formula, symmetry, method, remark, electronic thermal conductivity κ_e at 300 K estimated using the Wiedemann-Franz law [W/m·K], ratio of bulk to shear moduli (K/G), longitudinal sound velocity [km/s], transverse acoustic velocity [km/s], v_m [km/s], Debye temperature [K], minimum lattice thermal conductivity [W/m·K]
cubic LuNi₄Cd intermetallic, F-43m, DFT-r2SCAN, "metallic, and in good metals electrons carry most of the heat", 64, 2.12, 4.89, 2.63, 2.94, 365, 0.99